DFT results

According to r2SCAN meta-GGA, the (010) face of ZnPbP8 (Cmcm) has a γ_surf of 0.07 J m⁻².